Simulation summary

Crystal  Space group  System  Theory  Remark  Total energy minus that of the Pm configuration in which 46% of pairs are unlike [meV/atom]
ordered Cd₀.₂₅Hg₀.₂₅Zn₀.₅Te  Amm2  Cm ordered phase, 46% dissimilar pairs  PBEsol+D3(BJ)  doubtful: it includes the strain energy of another functional's geometry  6.288
ordered Sc₀.₂₅Ga₀.₂₅Al₀.₅N  Pm  Pm ordered phase, 62% dissimilar pairs  DFT-r2SCAN  -  -16.47